Computed values

The Cu–vacancy pair in Ni (nickel) (at the energy minimum of the migration path) was studied in PBEsol, where its m_loc (solute) equals 0.0 μ_B and its change in total magnetic moment due to the defect equals -1.4 μ_B.